crystal, symmetry, system, theory, electron affinity χ [eV]
Ge3 Mg2 O8, C2/m, "(111)-oriented surface, O termination above GeO, from the bulk band edges", HSE06, 3.50